First-principles data

According to r2SCAN+rVV10, neodymium mercury oxide (Nd2HgO4) in C2/m, monoclinic has a ρ of 7.96 g/cm³ and a decomposition energy (negative if stable) of -65 meV atom⁻¹.
According to r2SCAN+U, Na2MoO3(SeO3) in P213, cubic has a ρ of 3.63 g/cm³ and a decomposition energy (negative if stable) of -14 meV atom⁻¹.
According to r2SCAN+rVV10, mercury gallium selenide (Hg3Ga4Se9) in C2, monoclinic has a ρ of 6.44 g/cm³.
When RbCl (Fm-3m) is measured, the cohesive energy is 3.3 eV per atom. When RbCl (cubic, Fm-3m) is measured, the density is 2.76 g/cm³ (298 K). According to r2SCAN+rVV10, B2 rubidium chloride has a ρ of 3.42 g/cm³, a decomposition energy (negative if stable) of -357 meV atom⁻¹ and a cohesive energy (E_coh) of 3.35 eV per atom.
According to r2SCAN+rVV10, Mg5ZnAs4 in C2 has a ρ of 3.73 g/cm³, a decomposition energy (negative if stable) of 84 meV atom⁻¹ and a cohesive energy (E_coh) of 2.91 eV per atom.
In experiments on HfO2 (P21/c), the density is 10.108 g/cm³ (monoclinic, baddeleyite type, 298 K, X-ray density) and the cohesive energy is 7.81 eV per atom (monoclinic, atomization enthalpy at 298 K, thermochemical cycle). At the PBE level, monoclinic HfO2 in P21/c shows a ρ of 9.85 g/cm³ and a cohesive energy (E_coh) of 7.68 eV per atom.
According to PBE, lanthanum iron oxide (La5Fe3O12) in P1, triclinic has a ρ of 6.21 g/cm³, a decomposition energy (negative if stable) of 105 meV atom⁻¹ and a cohesive energy (E_coh) of 6.23 eV per atom.
At the r2SCAN+rVV10 level, Tl2Ag2TeS in Pm, monoclinic shows a ρ of 8.48 g/cm³, a decomposition energy (negative if stable) of 24 meV atom⁻¹ and a cohesive energy (E_coh) of 3.01 eV per atom.
According to r2SCAN, lithium strontium nitride (LiSrN) in P42/mmc, tetragonal has a ρ of 3.34 g/cm³, a decomposition energy (negative if stable) of -15 meV atom⁻¹ and a cohesive energy (E_coh) of 3.33 eV per atom.
According to r2SCAN+U+rVV10, rubidium manganese palladium bromide (Rb2Mn2Pd3Br12) in P21/m, monoclinic has a ρ of 4.37 g/cm³ and a decomposition energy (negative if stable) of 48 meV atom⁻¹.
At the r2SCAN+rVV10 level, cesium lithium mercury sulfide (CsLiHg2S3) in R3m, rhombohedral shows a ρ of 5.87 g/cm³, a decomposition energy (negative if stable) of 83 meV atom⁻¹ and a cohesive energy (E_coh) of 2.63 eV per atom.
At the PBE level, lanthanum lead bromide (La5Pb3Br) in P63/mcm, hexagonal shows a ρ of 7.88 g/cm³, a decomposition energy (negative if stable) of -61 meV atom⁻¹, a cohesive energy (E_coh) of 4.34 eV per atom and a total density of states (TDOS) at E_F of 0.87 per eV per atom.
As measured, FeCO3 (R-3c) has a density of 3.85 g/cm³ (siderite, specific gravity). At the PBE level, calcite-type iron carbonate shows a ρ of 3.87 g/cm³, a decomposition energy (negative if stable) of 92 meV atom⁻¹ and a cohesive energy (E_coh) of 5.60 eV per atom.
At the r2SCAN+rVV10 level, Ac5SbSe4 in C2/m shows a ρ of 8.01 g/cm³, a decomposition energy (negative if stable) of 4 meV atom⁻¹, a cohesive energy (E_coh) of 5.31 eV per atom and a total density of states (TDOS) at E_F of 0.51 per eV per atom.
According to PBE, scandium manganese silicide (Sc3MnSi3) in C2/m, monoclinic has a ρ of 3.78 g/cm³, a decomposition energy (negative if stable) of 6 meV atom⁻¹, a cohesive energy (E_coh) of 5.02 eV per atom and a total density of states (TDOS) at E_F of 0.64 per eV per atom.
At the r2SCAN level, the Mn-Rh-Ga compound Mn6RhGa in P4/mmm, tetragonal shows a ρ of 7.31 g/cm³, a decomposition energy (negative if stable) of 33 meV atom⁻¹, a cohesive energy (E_coh) of 3.67 eV per atom and a total density of states (TDOS) at E_F of 0.54 per eV per atom.
According to r2SCAN, scandium niobium oxide (ScNb3O6) in P6322, hexagonal has a ρ of 5.87 g/cm³, a decomposition energy (negative if stable) of -43 meV atom⁻¹ and a cohesive energy (E_coh) of 6.98 eV per atom.
According to r2SCAN, copper iron hafnium sulfide (Cu2FeHfS4) in P-4m2, tetragonal has a ρ of 5.23 g/cm³, a decomposition energy (negative if stable) of 208 meV atom⁻¹, a cohesive energy (E_coh) of 4.57 eV per atom and a total density of states (TDOS) at E_F of 0.46 per eV per atom.
According to r2SCAN+U, LiNiCoF5 in C2/c has a ρ of 3.58 g/cm³ and a decomposition energy (negative if stable) of 87 meV atom⁻¹.
At the r2SCAN+rVV10 level, thallium manganese chromium oxide (TlMnCrO4) in P21/m, monoclinic shows a ρ of 6.61 g/cm³, a decomposition energy (negative if stable) of -12 meV atom⁻¹ and a cohesive energy (E_coh) of 4.96 eV per atom.
According to PBEsol, Mg2Ni6B in Fm-3m has a ρ of 6.83 g/cm³ and a total density of states (TDOS) at E_F of 0.95 per eV per atom.
According to r2SCAN+rVV10, Cs2BeCrCl6 in P-1 has a ρ of 3.26 g/cm³, a decomposition energy (negative if stable) of 11 meV atom⁻¹ and a cohesive energy (E_coh) of 3.66 eV per atom.
As measured, BaGe2 (orthorhombic BaSi2 type, Pnma) has a density of 5.14 g/cm³. At the r2SCAN level, barium digermanide in P63mc, hexagonal shows a ρ of 5.09 g/cm³, a decomposition energy (negative if stable) of 83 meV atom⁻¹ and a cohesive energy (E_coh) of 3.81 eV per atom.
According to PBE, indium aluminum oxide (InAlO3) in C2/m, monoclinic has a ρ of 5.17 g/cm³, a decomposition energy (negative if stable) of 31 meV atom⁻¹ and a cohesive energy (E_coh) of 5.26 eV per atom.
In experiments on LiPO3 (phase not stated), the density is 2.461 g/cm³. According to r2SCAN, lithium metaphosphate in Aem2, orthorhombic has a ρ of 2.40 g/cm³, a decomposition energy (negative if stable) of 15 meV atom⁻¹ and a cohesive energy (E_coh) of 5.14 eV per atom.
According to PBE, YbAgSb in Pnma has a ρ of 9.00 g/cm³, a decomposition energy (negative if stable) of -41 meV atom⁻¹, a cohesive energy (E_coh) of 2.96 eV per atom and a total density of states (TDOS) at E_F of 0.39 per eV per atom.
According to r2SCAN+U, Ca2Cr2O5 in Ima2 has a ρ of 3.98 g/cm³ and a decomposition energy (negative if stable) of 155 meV atom⁻¹.
According to r2SCAN+U+rVV10, V2O3(OH) in Pm, monoclinic has a ρ of 4.40 g/cm³ and a decomposition energy (negative if stable) of 26 meV atom⁻¹.
According to r2SCAN, the Na-Au-In compound Na2Au2In in R-3m, rhombohedral has a ρ of 8.95 g/cm³, a cohesive energy (E_coh) of 2.57 eV per atom and a total density of states (TDOS) at E_F of 0.35 per eV per atom.
According to r2SCAN+rVV10, Na5MgGeSb in P-6m2 has a ρ of 2.65 g/cm³, a decomposition energy (negative if stable) of 38 meV atom⁻¹ and a cohesive energy (E_coh) of 2.14 eV per atom.
At the r2SCAN level, the Gd-Fe-Ga-Al compound GdFe4Ga2Al6 in Immm, orthorhombic shows a ρ of 5.96 g/cm³, a cohesive energy (E_coh) of 4.18 eV per atom and a total density of states (TDOS) at E_F of 0.501 per eV per atom.
As measured, V2O5 (orthorhombic, Pmmn) has a density of 3.35 g/cm³. At the r2SCAN+U level, vanadium(V) oxide in Fdd2, orthorhombic shows a ρ of 2.37 g/cm³ and a decomposition energy (negative if stable) of 44 meV atom⁻¹.